Simulation summary

amorphous WO3 with 4.1 OH/nm² (model of the native oxide on W), H2 adsorbed on a full inhibitor layer of (dimethylamino)trimethylsilane (bound by SiMe3(NMe2) + H* → SiC3H9* + C2H7N; 2.7 per nm²), 1.46 nm² slab cell, gas phase at 10 Pa / transition-state theory on rev-vdW-DF2//r2SCAN+rVV10 (remark: r2SCAN+rVV10 missed its lab check on layers' densities and losses; one patch of a glass that a learned potential made) / lg θeq for molecular adsorption at 250 °C, with no reactions considered -7.8
MoS2 monolayer with Cl on 8.6 S sites per nm², removal of one surface atom as SCl2(g), 1.40 nm² supercell / r2SCAN+rVV10 (remark: not checked against measurements; a rebuilt layer, which a real surface needn't reach; an upper bound) / E_removal (easiest site found, any ligands from the surface) 8.08 eV
gaseous Pt(MeCp), name: (methylcyclopentadienyl)platinum / binary-encounter-Bethe (BEB) theory on Hartree-Fock orbitals with an ωB97M-V threshold (remark: not checked against measurements; Hartree-Fock's electronic state may differ from DFT's) / rate coefficient for ionization by electron impact (Maxwell–Boltzmann distribution, k_BT_e = 2 eV) 1.2e-15 m³/s / rate coefficient for ionization by electron impact (Maxwell–Boltzmann distribution, k_BT_e = 3 eV) 7.1e-15 m³/s / rate coefficient for ionization by electron impact (Maxwell–Boltzmann distribution, k_BT_e = 5 eV) 3.6e-14 m³/s / rate coefficient for ionization by electron impact (Maxwell–Boltzmann distribution, k_BT_e = 10 eV) 1.6e-13 m³/s
zero-bias junction of w-Al0.67Sc0.33N(0001) with Ir-terminated IrAl(001) on both sides, 8 cation planes thick, ordered alloy with zigzag chains of the rarer cation, CsCl-type IrAl strained to fit the film, abrupt single-domain model, planes counted from the interface that the polarization points away from / r2SCAN+rVV10 (remark: not checked against measurements; the electrode is strained by up to 5.7%) / average atoms-in-molecules (AIM) charge per cation in cation layer 1 2.21 e / average atoms-in-molecules (AIM) charge per cation in cation layer 2 2.22 e / average atoms-in-molecules (AIM) charge per cation in cation layer 3 2.23 e / average atoms-in-molecules (AIM) charge per cation in cation layer 4 2.23 e / average atoms-in-molecules (AIM) charge per cation in cation layer 5 2.23 e / average atoms-in-molecules (AIM) charge per cation in cation layer 6 2.22 e
gaseous GeH(OH), name: hydrido(hydroxo)germanium / ωB97X-D3(BJ) / vibrational zero-point energy 0.550 eV
amorphous Si2N2O functionalized with NH2 at 1.7/nm², OH at 3.4/nm² and NH at 3.4/nm², reaction N-H* + HfCp(NMe2)3 → N-Hf(C5H5)(NMe2)2* + HNMe2 (HfCp(NMe2)3 = (cyclopentadienyl)tris(dimethylamido)hafnium), surface cell area 1.18 nm² / HSE06-D3(BJ)//r2SCAN+rVV10 (remark: not checked against measurements; its edge-sharing tetrahedra may be unusually reactive; one patch of a glass that a learned potential made; the slab has a lower form) / E(adsorbed products) − E(separated reactants) -1.13 eV / ΔEr for non-interacting reactants going to non-interacting products -1.02 eV / E_des of the gaseous product 0.11 eV
amorphous SiO2 with 4.1 OH/nm², reaction [C11H19O2]* + HfCp(NMe2)3 → NMe2* + [C11H19O2]Hf(C5H5)(NMe2)2 (HfCp(NMe2)3 = (cyclopentadienyl)tris(dimethylamido)hafnium) at a full inhibitor layer of 2,2,6,6-tetramethyl-3,5-heptanedione (enol) (bound by Hthd + OH* → C11H19O2* + H2O; 1.4 per nm²), 1.45 nm² slab cell, gas phase at 10 Pa / transition-state theory on rev-vdW-DF2//r2SCAN+rVV10 (remark: not checked against measurements; from a constrained structure, not a true saddle; one patch of a glass that a learned potential made; the reference layer relaxed to a lower form; the slab has a lower form; with estimated vibrations) / log10 of the rate constant from the adsorbed state in s⁻¹ at 250 °C -32.6
aqueous-phase conversion of [Ru(H2O)6]³⁺ to [Ru(C5H8NO2)(H2O)4]²⁺ by uptake of C5H8NO2⁻ and loss of 2 H2O, ligand, in any protonation state: L-prolinate / LC-ωPBE-D3(BJ)/SMD//B3LYP-D4 with no outer waters (remark: the same calculation in ωB97M-V/SMD missed its lab check; the method's mean absolute error on like measurements is 8.8 log units) / binding constant expressed as log10 K at 25 °C 30.7
interstitial Na in a-Si:H with 10 at.% H, total charge +1, EF halfway between the band edges, sample mean over cells with the metal at each cell's lowest-energy site / r2SCAN meta-GGA (remark: not checked against measurements; a learned potential made the glass; the glass settled further in some cells) / formation energy with μ_Na = E(bulk Na) -1.04 eV / E_sol (ref. free Na atom) -2.12 eV
(2×2)-O_hcp/Ru(0001) at θ_O = 0.25, surface O atom (bonded to 3 Ru, and to Zr of the adsorbate; 0.2 Å above the adsorbate-free surface's top heavy atom) beside intact adsorbed ZrCl4, adsorbed at a surface density of 0.99 × 10¹⁴ per cm² / r2SCAN+rVV10 / shortest O–Ru bond 2.12 Å / longest O–Ru bond length 2.14 Å / O(surface)-Zr(adsorbate) bond distance 2.02 Å
diffusion of self-interstitial Al in the plane of the Σ3 (111)/[1-10] symmetric tilt GB in IrAl (CsCl prototype) / r2SCAN meta-GGA (remark: not checked against measurements; the defect's lowest form includes an antisite, and might come apart) / segregation energy referenced to the identical defect in bulk IrAl (negative values favor segregation) -8.38 eV
monoclinic (P21/c) HfO2 with Ce on 6.25% of the cation sites, the dopants successively filling adjacent cation planes perpendicular to the polar phase's b axis, Hf30Ce2O64 supercell, cell shape and volume relaxed to zero stress / HSE06 hybrid DFT / mean static dielectric constant at fixed strain 17.8 / smallest principal value of εr^S (static) 15.1 / intermediate principal component of the static permittivity tensor (clamped) 18.3 / largest principal static εr at constant strain 20.1